Simulation summary

HfS₂, sheet | LDA (remark: without LO-TO splitting) | highest zone-center phonon frequency 335 cm⁻¹
LaMgHfAs₃ (P2₁/m) | PET-MAD-S 1.6 (machine-learned potential) (remark: without LO-TO splitting) | highest zone-center phonon frequency 341 cm⁻¹
LaFe₇O₁₂ (Im3̄) | MACE-MPA-0 (machine-learned potential) (remark: without LO-TO splitting) | highest zone-center phonon frequency 495 cm⁻¹
Sc₅Ru₄In (P4/mmm) | PBEsol (remark: without LO-TO splitting) | highest zone-center phonon frequency 316 cm⁻¹
Cs₂TlBr₃ (Immm) | PET-OMat-S (machine-learned potential) (remark: without LO-TO splitting) | highest zone-center phonon frequency 82 cm⁻¹
antifluorite Mg₂Pb | PBEsol (remark: without LO-TO splitting) | highest zone-center phonon frequency 207 cm⁻¹
ScPt6Cd (P4/mmm) | PBEsol (remark: without LO-TO splitting) | highest zone-center phonon frequency 256 cm⁻¹
ordered ScAs₀.₅Sb₀.₅ (P6₃/mmc) | PBEsol (remark: without LO-TO splitting) | highest zone-center phonon frequency 268 cm⁻¹
Au₇AgCoSn₃ (Imm2) | PET-OMat-S (machine-learned potential) (remark: without LO-TO splitting) | highest zone-center phonon frequency 144 cm⁻¹
RuCoCu2Al6 (P3m1) | PBEsol (remark: without LO-TO splitting) | highest zone-center phonon frequency 393 cm⁻¹
Na₂Ba₂UO₂S₄ (P1̄), under biaxial strain of +4.5% in the (001) plane | PBEsol (remark: without LO-TO splitting) | highest zone-center phonon frequency 653 cm⁻¹
SrTaSbO₆ (P312) | PBEsol (remark: without LO-TO splitting) | highest zone-center phonon frequency 719 cm⁻¹
HfAgF₆ (Fm3̄m) | PET-MAD-S 1.6 (machine-learned potential) (remark: without LO-TO splitting) | highest zone-center phonon frequency 652 cm⁻¹
CaCdZnSe₃ (Imm2) | PBEsol (remark: without LO-TO splitting) | highest zone-center phonon frequency 254 cm⁻¹
Ca₂LiPt₄Ge₃ (P4̄m2) | PBEsol (remark: without LO-TO splitting) | highest zone-center phonon frequency 397 cm⁻¹
FeAu₂Ga (Fm3̄m) | PBEsol (remark: not the ground state; without LO-TO splitting) | highest zone-center phonon frequency 154 cm⁻¹